Simulation summary

* V_O + H + F complex near the a-HfO2/a-InGa3Zn2O8 interface, 0.7 Å into the amorphous InGa3Zn2O8 from interface 1: hybrid DFT (HSE06) (remark: one site in one model; the passivant doesn't stay bonded at the defect; not checked against measurements) binding energy (positive if bound) relative to a free H atom and a free F atom (charge 0 before and after) 6.87 eV
* V_O + H + F complex near the a-Al2O3/a-InGaZnO4 interface, 2.4 Å into the amorphous InGaZnO4 from interface 1: hybrid DFT (HSE06) (remark: one site in one model; a nearby site is lower; a lower state of another sort isn't counted; a lower structure may be missing; not checked against measurements) binding energy (positive if bound) relative to a free H atom and a free F atom (charge +2 before and after) 8.68 eV, binding energy (positive if bound) relative to a free H atom and a free F atom (Fermi level at the VBM of amorphous InGaZnO4) 8.68 eV, binding energy (positive if bound) relative to a free H atom and a free F atom (Fermi level at mid-gap of amorphous InGaZnO4) 8.68 eV, binding energy (positive if bound) relative to a free H atom and a free F atom (Fermi level at the CBM of amorphous InGaZnO4) 8.68 eV